DFT results

cubic Ag3AsSe4 [No. 215], -0.8% (111) biaxial strain by BLYP → strain-induced change in total energy 0.462 meV/atom, mean biaxial stress (tension positive) -0.363 GPa
pyrite-type magnesium dioxide, uniaxial strain ε = -1.5% along [001] by HSE06 (remark: without LO-TO splitting) → highest phonon wavenumber at q = 0 (without LO–TO splitting) 986 cm-1
tetragonal ZnAg2SiS4 [No. 82] by PET-OMAD-S (machine-learned potential) → bulk elastic modulus 71 GPa
tI16-B2CO, under an applied pressure of 5 GPa by r2SCAN → cell length a 3.686 Å, lattice parameter c 7.431 Å, ρ 3.264 g/cc, average nearest-neighbor distance 1.580 Å